Simulation summary

ZrHfO (Cmmm, No. 65)
functional: LDA
remark: doubtful: it includes the strain energy of another functional's geometry
energy of mixing from Zr2O and Hf2O in the P42/mnm structure: 0.415 meV/atom